At the rigid-ion Morse (force field) level, tetragonal perovskite BaTiO$_{3}$ (-1% uniaxial strain along [001]) (remark: doubtful) shows an elastic strain energy of 0.532 meV/atom and a uniaxial stress (tension positive) of -1.359 GPa.
At the PET-OMAD-S (machine-learned potential) level, LiCo6P4 in P-6m2 (+3% biaxial strain in the (10-10) plane) shows an elastic strain energy of 21.22 meV/atom and an average in-plane stress (σ$_{xx}$ + σ$_{yy}$)/2 (tensile > 0) of 10.02 GPa.